Calculated properties

formula  system  theory  remark  hole eff. mass (directional harmonic avg.) [mₑ]
ferroelectric lithium metaniobate  at p = 16 GPa  LAK  doubtful  1.652